DFT results

Task: estimate the HSE06 on r²SCAN geometries result for an O atom (bonded to 1 In, 1 Ga and 1 Zn; to 2 In, 1 Ga and 1 Zn without the defect; 3.06 Å from the defect) at an O vacancy holding two H (charge 0; as two H on metals; the missing O was bonded to 2 In and 1 Ga; nearest metals Ga at 1.8 Å, In at 2.3 Å, Zn at 2.8 Å, In at 2.9 Å and Zn at 3.5 Å) in a-InGaZnO4 obtained at a quenching rate of 270 K ps⁻¹ (remark: such values missed their lab check; a learned potential made the glass; includes a lasting rearrangement of the glass).
Answer: nuclear quadrupole coupling constant C_Q of ¹⁷O 3.32 MHz

Q: What does DFT (r2SCAN) give for an O atom (bonded to 2 In and 2 Zn; to 3 In and 2 Zn without the defect; 3.06 Å from the defect) at an O vacancy (charge 0; the missing O was bonded to 2 In, 1 Ga and 1 Zn; nearest metals Ga at 1.7 Å, Zn at 1.7 Å, In at 2.5 Å, In at 3.0 Å and Ga at 3.5 Å) in a-In–Ga–Zn–O with cation ratio In:Ga:Zn = 5:1:3 (remark: such values missed their lab check; a learned potential made the glass)?
A: The nuclear quadrupole coupling constant C_Q of ¹⁷O is 2.50 MHz and the electric field gradient asymmetry parameter is 0.70.

Q: What does DFT (r2SCAN) give for an O atom (bonded to 2 In and 1 Zn; 2.92 Å from the defect) at an O vacancy (charge +2; the missing O was bonded to 1 In, 1 Ga and 2 Zn; nearest metals Zn at 2.6 Å, Zn at 2.9 Å, Ga at 3.1 Å, In at 3.1 Å and In at 3.4 Å) in amorphous In-Ga-Zn oxide (In:Ga:Zn = 3:1:2) (remark: such values missed their lab check; a learned potential made the glass; includes a lasting rearrangement of the glass)?
A: The nuclear quadrupole coupling constant C_Q of ¹⁷O is 6.40 MHz and the electric field gradient asymmetry parameter is 0.48.

Task: estimate the DFT (r2SCAN) result for an O atom (neighbours Zn at 1.99 Å (which has 4 O), Zn at 2.01 Å (4 O), In at 2.14 Å (5 O), In at 2.31 Å (6 O); 2.35 Å from the defect) at interstitial H (charge -1; as H on metal; nearest metals Zn at 1.5 Å, In at 2.2 Å, Zn at 2.5 Å, In at 2.6 Å and Zn at 2.8 Å) in amorphous indium-zinc oxide (1:2 In:Zn) (remark: such values missed their lab check; a learned potential made the glass; usually not the lowest form at this charge; includes a lasting rearrangement of the glass).
Answer: nuclear quadrupole coupling constant C_Q of ¹⁷O 2.81 MHz and electric field gradient asymmetry parameter 0.40